Be10B3C2 [I4/mmm] | r²SCAN | net magnetic moment 0.00 μB/atom
trigonal Ga2(BO3)F3 [No. 150] | HSE06 | theoretical least direct gap 6.70 eV